## orthorhombic Mo3VGe4Si4 in Imm2, (001) in-plane biaxial strain of +2.4%
r2SCAN results
volume: 15 Å³/atom

## WSeTe, 2D sheet, +3% in-plane biaxial strain
r2SCAN results
elastic strain energy: 23.67 meV per atom
mean in-plane 2D stress (positive = tensile): 3.510 N/m